Calculated properties

HSE06 + spin-orbit coupling predicts that an InxAl1−xP (x = 0.8125)/GaP1−xSbx (x = 0.4375) heterostructure, coherently strained to (001)-oriented Al0.0625Ga0.9375As has an electron barrier from the first layer into the second of 0.265 eV, a hole barrier from the first layer into the second of -0.792 eV, a calculated first layer's gap of 1.87 eV and a calculated second layer's gap of 1.35 eV. HSE06 + spin-orbit coupling gives an AlxGa1−xN (x = 0.1875)/InxAl1−xN (x = 0.125) heterostructure, coherently strained to (0001)-oriented AlN an electron barrier from the first layer into the second of 0.365 eV, a calculated first layer's gap of 3.69 eV and a calculated second layer's gap of 4.46 eV. HSE06 + spin-orbit coupling predicts that an InxGa1−xAs (x = 0.75)/In0.3125Al0.1875Ga0.5As0.4375P0.5625 heterostructure, coherently strained to (001)-oriented In0.375Al0.625As has an electron barrier from the first layer into the second of 0.719 eV, a hole barrier from the first layer into the second of 0.321 eV, a calculated first layer's gap of 0.460 eV and a calculated second layer's gap of 1.50 eV. a dielectric-dependent hybrid + spin-orbit coupling gives a LaxY1−xScO3 (x = 0.5)/KNbO3 heterostructure, coherently strained to (001)-oriented SrTiO3 (remark: this method failed a lab check: barrier for electrons) an electron barrier from the first layer into the second of -3.46 eV. HSE06 + spin-orbit coupling gives an In0.1875Al0.75Ga0.0625As/Al0.4375Ga0.5625As0.8125Sb0.1875 heterostructure, coherently strained to (001)-oriented GaAs an electron barrier from the first layer into the second of 0.143 eV, a hole barrier from the first layer into the second of -0.438 eV, a calculated first layer's gap of 1.84 eV and a calculated second layer's gap of 1.55 eV. HSE06 + spin-orbit coupling predicts that an Al0.25Ga0.75As0.1875Sb0.8125/AlxGa1−xSb (x = 0.25) heterostructure, coherently strained to (110)-oriented GaSb has an electron barrier from the first layer into the second of 0.275 eV, a hole barrier from the first layer into the second of -0.0639 eV, a calculated first layer's gap of 0.675 eV and a calculated second layer's gap of 0.886 eV. HSE06 + spin-orbit coupling predicts that AlP0.25Sb0.75/Hg0.3125Mg0.6875Se on AlP0.25Sb0.75(110) (remark: this method failed a lab check: barrier for electrons) has an electron barrier from the first layer into the second of -0.782 eV. HSE06 + spin-orbit coupling predicts that an InP/In0.625Al0.375As0.4375P0.5625 heterostructure, coherently strained to (001)-oriented InP has an electron barrier from the first layer into the second of 0.285 eV, a hole barrier from the first layer into the second of -0.0410 eV, a calculated first layer's gap of 1.38 eV and a calculated second layer's gap of 1.63 eV.